First-principles data

compound & symmetry & system & functional & remark & change in the work function from the clean surface's [eV] \\
\hline
Cu & Fm-3m, #225 & foreign Zn atom on the (111) crystal face, hcp-site adsorption of Zn on the 12.4 Å wide terraces of unreconstructed (557), A steps ({100} microfacets), 1 adatom per 7.6 Å of step & DFT (PBEsol) & converged only to about 0.04 eV & -0.31 \\